DFT results

compound & symmetry & case & experimental value & method & remark & result \\
\hline
Co$_{3}$Cu$_{3}$Cd$_{2}$N$_{2}$ & P-4m2 & - & - & r2SCAN meta-GGA & doubtful: it includes the strain energy of another functional's geometry & formation energy per atom 0.18 eV atom⁻¹ \\
AgPdAl2 & Fm-3m & - & - & r2SCAN meta-GGA & - & cell parameter a 6.214 angstrom \\
NaCrF4 & P2/m & - & - & PBE+U & - & largest atomic spin magnetic moment 2.947 μB \\
SnPbTe2 & P4/mmm & - & - & r²SCAN+rVV10 & doubtful: the cell and its end members may not have kept one structure & energy of mixing ΔE$_{mix}$ (reference states: SnTe and PbTe, both in space group Fm-3m) 7.372 meV atom⁻¹ \\
indium monosulfide (InS) & P-6m2 & 2D slab, 1 layer & - & PBE+D3(BJ) & - & cleavage energy E$_{cl}$ 0.30 J m-2 \\
Au$_{2}$AgSn$_{3}$ & P-6m2 & - & - & r2SCAN meta-GGA & - & density of states within about 0.4 eV of the Fermi energy 0.329 states/eV per atom \\
Hf$_{2}$ZrSTeSe$_{4}$ & Cm & - & - & r²SCAN+D3(BJ) & - & volume 25.9 Å^3/atom \\
In$_{2}$AlP$_{3}$ & P3m1 & Hg replacing In (site 2 of 2), 12.5% Hg & - & PBE0 & - & calculated HOMO-LUMO gap 0.000 eV \\
CoAgCu & P3m1 & - & - & optB86b-vdW & not the ground state; doubtful: it includes the strain energy of another functional's geometry & formation energy per atom 0.29 eV atom⁻¹ \\
(11-20) BeZnS$_{2}$ surface & R3m & 3.6 Å film & - & PET-OMat-S (machine-learned potential) & - & surface energy σ 0.29 J m-2 \\
(101) LaMn$_{2}$Si$_{2}$ surface & I4/mmm & 3.7 Å film & - & DFT (PBEsol) & - & density of states within about 0.2 eV of the Fermi energy 0.849 states/eV per atom; spin polarization P close to the Fermi level 2.90 %; largest atomic spin magnetic moment 2.826 μB \\
Al$_{2}$B$_{4}$P$_{5}$N & C222 & - & - & RPBE & doubtful: it includes the strain energy of another functional's geometry & energy of mixing ΔE$_{mix}$ (reference states: AlB$_{2}$N$_{3}$ and AlB$_{2}$P$_{3}$, both in space group I-4m2) 261.2 meV atom⁻¹ \\
ordered In$_{0.75}$Al$_{0.125}$Ga$_{0.125}$N & Pm & - & - & PET-MAD-S 1.6 (machine-learned potential) & - & formation energy per atom -0.33 eV atom⁻¹ \\
molybdenum diselenide (MoSe$_{2}$) & - & As replacing Se in a sheet, 1 in 24 & - & BLYP & - & calculated widest band gap in the vicinity of the Fermi level 1.537 eV; calculated HOMO-LUMO gap 0.000 eV \\
(11-20) ordered Ge$_{0.25}$Si$_{0.75}$ surface & R3m & 3.9 Å film, hydrogen-capped & - & DFT (PBEsol) & - & centre-to-centre vertical distance between the film's highest and lowest atoms other than hydrogen 1.937 angstrom; d$_{min}$ (non-H atoms only) 2.339 angstrom \\
aluminum antimonide (AlSb) & - & (110) surface plane, 4.4 Å film & bulk AlSb (F-43m): band gap 1.58 eV (indirect) & HSE06@PBE & - & calculated band gap 2.06 eV \\